Computed values

Formula  Symmetry  Case  lab value  Theory  Remark  Result
α-Ga2O3  R-3c  interstitial Co  -  DD-RSH-CAM  a lower state may be missing; less sure for a partly filled d or f shell; a charge may not be stable; the carriers may be the host's own; the host's gap may be too wide; this method missed its lab check  (+4/+3) level relative to the valence band maximum 0.23 eV; (+4/+3) level's depth below the conduction band minimum 5.67 eV
substrate-free 1L-GaSe with one adsorbed Al atom  -  -  -  HSE  the defect holds the carrier little better than the perfect sheet does; such values missed their lab check  (+2/+1) level relative to the valence band maximum -0.63 eV; (+2/+1) level's depth below the conduction band minimum 3.48 eV; absolute (+2/+1) transition level (vacuum level = 0) -6.94 eV
W-substitutional Ta in freestanding ML 2H-WTe2  -  -  -  r²SCAN+rVV10  depends on the cell's size; such values missed their lab check  (+1/0) level relative to the valence band maximum -0.21 eV; donor ionization energy (+1/0) 1.38 eV; absolute (+1/0) transition level (vacuum level = 0) -5.09 eV
tetragonal GeSi3  #115  La-on-Ge substitution, an ordered alloy  -  DD-RSH-CAM  less sure for a partly filled d or f shell; a charge may not be stable; this method missed its lab check  (+1/0) level relative to the valence band maximum 0.40 eV; donor ionization energy (+1/0) 0.49 eV; acceptor ionization energy (0/-1) 0.42 eV; (0/-1) level's depth below the conduction band minimum 0.47 eV
trigonal YOF  -  Si-on-F substitution  -  DD-RSH-CAM  an unsure finite-size correction; the host's gap may be too wide  (+5/+3) level relative to the valence band maximum 4.88 eV; (+5/+3) level's depth below the conduction band minimum 3.64 eV
wurtzite AlN  P63mc  Si on N's site, net spin 2 μB at charge +3 and 3 μB at charge +2  -  DD-r²SCAN  one charge is never the lowest (negative U); the spin is unsure  (+3/+2) level relative to the valence band maximum 1.87 eV; (+3/+2) level's depth below the conduction band minimum 4.77 eV
CuAu-I GaAlAs2  -  Mg interstitial, an ordered alloy  -  DD-RSH-CAM  a lower state may be missing; the guest may have taken a host atom's site; this method missed its lab check  (+2/0) level relative to the valence band maximum 1.27 eV; (+2/0) level's depth below the conduction band minimum 0.77 eV
monoclinic InGaZnO4  #10  Au-on-Ga substitution, with its cations ordered, net spin 0 μB at charge 0 and 1 μB at charge -1  -  HISS  this method missed its lab check  acceptor ionization energy (0/-1) 2.99 eV; (0/-1) level's depth below the conduction band minimum 1.05 eV
MgAl2O4 spinel  #227  Mo-on-Mg substitution  -  r²SCAN with HSE06 band edges  less sure for a partly filled d or f shell; the host's gap may be too narrow  (+2/+1) level relative to the valence band maximum 4.18 eV; (+2/+1) level's depth below the conduction band minimum 3.00 eV; (+1/0) level relative to the valence band maximum 5.02 eV; donor ionization energy (+1/0) 2.16 eV; acceptor ionization energy (0/-1) 6.21 eV; (0/-1) level's depth below the conduction band minimum 0.98 eV
N on O's site in amorphous In-Ga-Zn oxide (In:Ga:Zn = 4:1:1)  -  at an O site originally bonded to In at 2.07 Å, In at 2.10 Å, In at 2.23 Å  -  r²SCAN  a learned potential made the glass; not checked against measurements, and a related check on crystals missed; one site in one model  (+1/-1) level relative to the valence band maximum 1.12 eV
ZB InP  -  W-on-In substitution  -  r²SCAN+rVV10 with HSE06 band edges  spin-orbit coupling matters here, and is left out; less sure for a partly filled d or f shell  (+1/0) level relative to the valence band maximum 1.15 eV; donor ionization energy (+1/0) 0.27 eV
cubic MgO  #225  Al-on-Mg substitution  -  DD-RSH-CAM + a hydrogenic model with r²SCAN's band mass  the host's gap may be too wide; this method missed its lab check  (+1/0) level relative to the valence band maximum 8.47 eV; donor ionization energy (+1/0) 0.05 eV
an extra In atom in amorphous sp²-bonded BN  -  mean over cells' lowest sites  -  HSE06 on r²SCAN geometries  not checked against measurements; the glass is a bond-switching model; charge or spin leaves the guest in some cells; an electronic state is unsure; this method may prefer other sites; inside a band  (+3/+2) level relative to the valence band maximum -0.62 eV
monoclinic As2Se3  -  Ru interstitial  -  r²SCAN+rVV10 with HSE06 band edges  a lower state may be missing; less sure for a partly filled d or f shell; a charge may not be stable  (-1/-2) level relative to the valence band maximum 1.30 eV; (-1/-2) level's depth below the conduction band minimum 0.69 eV
4H-SiC  -  Ni-on-Si substitution, on the hexagonal site of Si, net spin 1 μB at charge +1 and 2 μB at charge 0  -  HISS  this method missed its lab check  (+1/0) level relative to the valence band maximum 0.46 eV; donor ionization energy (+1/0) 3.23 eV
GaAl7N8  Cm  Bi on Ga's site, an ordered alloy  -  DD-RSH-CAM  spin-orbit coupling matters here, and is left out; a charge may not be stable  acceptor ionization energy (0/-1) 5.29 eV; (0/-1) level's depth below the conduction band minimum 0.69 eV; (-1/-2) level relative to the valence band maximum 5.52 eV; (-1/-2) level's depth below the conduction band minimum 0.46 eV
zinc-blende BAs  -  Zn-on-B substitution  -  HSE  may be too deep; not checked against measurements  acceptor ionization energy (0/-1) 0.39 eV; (0/-1) level's depth below the conduction band minimum 1.44 eV
chlorine adatom on free-standing single-layer phosphorene  -  -  -  r²SCAN+rVV10  such values missed their lab check  (+1/0) level relative to the valence band maximum -0.06 eV; donor ionization energy (+1/0) 1.09 eV; absolute (+1/0) transition level (vacuum level = 0) -5.25 eV; acceptor ionization energy (0/-1) 0.86 eV; (0/-1) level's depth below the conduction band minimum 0.17 eV; absolute (0/-1) transition level (vacuum level = 0) -4.34 eV
Ge on Sn's site in free-standing monolayer SnS (puckered)  -  -  -  HSE  the defect holds the carrier little better than the perfect sheet does; an unsure charge correction; such values missed their lab check  (+2/0) level relative to the valence band maximum 0.10 eV; (+2/0) level's depth below the conduction band minimum 2.14 eV; absolute (+2/0) transition level (vacuum level = 0) -5.12 eV
C  Fd-3m  N on C's site  C (diamond, Fd-3m): defect level below the conduction band = 1.7 eV (for N, donor, deep level), defect level below the conduction band = 1.7 eV (for N, donor)  r²SCAN with HSE06 band edges  the host's gap may be too narrow; this method missed its lab check  (+1/0) level relative to the valence band maximum 3.37 eV; donor ionization energy (+1/0) 1.92 eV; acceptor ionization energy (0/-1) 4.60 eV; (0/-1) level's depth below the conduction band minimum 0.70 eV
molybdenite (MoS2)  #194  Ta interstitial  -  HSE  a lower state may be missing; spin-orbit coupling matters here, and is left out; less sure for a partly filled d or f shell; this method missed its lab check  (+2/+1) level relative to the valence band maximum 1.04 eV; (+2/+1) level's depth below the conduction band minimum 0.40 eV; (+1/-1) level relative to the valence band maximum 1.17 eV; (+1/-1) level's depth below the conduction band minimum 0.28 eV
β-Si3N4  -  Rh-on-Si substitution  -  HSE  less sure for a partly filled d or f shell; the host's gap may be too narrow  (+1/0) level relative to the valence band maximum 1.12 eV; donor ionization energy (+1/0) 4.65 eV; acceptor ionization energy (0/-1) 2.13 eV; (0/-1) level's depth below the conduction band minimum 3.63 eV; (-1/-2) level relative to the valence band maximum 3.31 eV; (-1/-2) level's depth below the conduction band minimum 2.45 eV
2H-WS2  -  Sr-on-W substitution  -  DD-RSH-CAM  not converged with the cell's size; a lower state may be missing  acceptor ionization energy (0/-1) 0.10 eV; (0/-1) level's depth below the conduction band minimum 1.52 eV; (-1/-2) level relative to the valence band maximum 0.86 eV; (-1/-2) level's depth below the conduction band minimum 0.76 eV
rutile SnO2  #136  Ti-on-Sn substitution  -  r²SCAN with HSE06 band edges + a polaron self-interaction correction  less sure for a partly filled d or f shell; the host's gap may be too narrow; this method missed its lab check  (+1/0) level relative to the valence band maximum 0.35 eV; donor ionization energy (+1/0) 2.50 eV